r2SCAN+rVV10 gives an M-phase (P21/c) Hf0.5Zr0.5O2 (100) film with 6 layers of metal ions and vacuum on both sides (alternating planes of hafnium and zirconium, uptake of 2 HF per 27 Å² cell on each face) (remark: the same calculation in HSE06 missed its lab check; sensitive to the arrangement of H; the k-mesh can miss a band edge) a depth of the bulk valence band maximum below the average of the two surface vacuum levels of 7.94 eV.

r2SCAN+rVV10 predicts that a slab model of the antipolar orthorhombic Pbca ZrO2 (100) surface (free-standing, 6 cation layers) (Miller indices refer to a 10.1 × 5.3 × 5.1 Å cell, 1 O per 27 Å² cell on each surface replaced by 2 Cl each) (remark: the same calculation in HSE06 missed its lab check; the k-mesh can miss a band edge) has a depth of the bulk valence band maximum below the average of the two surface vacuum levels of 9.03 eV.

HSE06 on r2SCAN+rVV10 geometries predicts that a polar o-phase (Pca21) HfO2 (100) film with 3 layers of metal ions and vacuum on both sides (bulk P ∥ c, clean slab) (remark: not checked against measurements; it may have no barrier to the lower form; only metastable; the k-mesh can miss a band edge) has an ionisation energy (mean of both faces) of 7.62 eV, an E_vac − E_CBM averaged over both faces of 2.98 eV and a calculated E_g (counting any surface states) of 4.65 eV.